Crystal	System	Method	Remark	Result
aminated monoclinic HfO2(001), with 3.8 bridging NH2 and 3.8 bridging OH per nm², then modified (NH2 replaced by Br: 2.8 per nm²)	recoil ejection of Br from the surface, momentum imparted along the outward normal to Br lying 0.15 Å below the uppermost atom and held to the surface by 2 Br-Hf bonds, 1.06 nm² surface cell at 0 K	r²SCAN+rVV10 on r²SCAN geometries	not checked against measurements	single-point removal energy of neutral Br with no geometry optimization 5.08 eV
HBr-modified Si(100) (5.1 HBr nm⁻² added to the bare p(2×2) buckled-dimer surface)	recoil ejection of SiHBr from the surface, SiHBr group with 2 Si–Si bonds to the solid and its Si at 2.12 Å below the outermost atom, launched as a whole along the outward normal, 1.18 nm² surface cell, T = 0 K	r²SCAN+rVV10 on r²SCAN geometries	the same calculation in r2SCAN missed its lab check on differences between elements' cohesive energies	energy to remove a neutral SiHBr fragment to infinity without any relaxation 4.60 eV